AuCu3-type ScIn3 (Pm-3m), (211) surface / r2SCAN / WF 3.96 eV
Ir$_3$NiGe$_4$ (No. 6) / r2SCAN / V/N 15.1 Å^3/atom